1. 1T-tin disulfide, temperature: 600, bands: hse06, doping: 19: r2SCAN's bands fitted to HSE06's (with spin-orbit coupling) HSE06+SOC band gap of the bands used (negative for band overlap) 2.19 eV
2. Si2TeSe2 (Cc), temperature: 600, bands: hse06, doping: 19: r2SCAN's bands fitted to HSE06's (with spin-orbit coupling) HSE06+SOC band gap of the bands used (negative for band overlap) 1.96 eV
3. CdBe2Se3 (Cmc21), temperature: 900, bands: hse06, doping: 20: r2SCAN's bands fitted to HSE06's (with spin-orbit coupling) HSE06+SOC band gap of the bands used (negative for band overlap) 3.29 eV
4. AuZnCsSe2 (No. 67), temperature: 900, bands: hse06, doping: 19: r2SCAN's bands fitted to HSE06's (with spin-orbit coupling) HSE06+SOC band gap of the bands used (negative for band overlap) 2.66 eV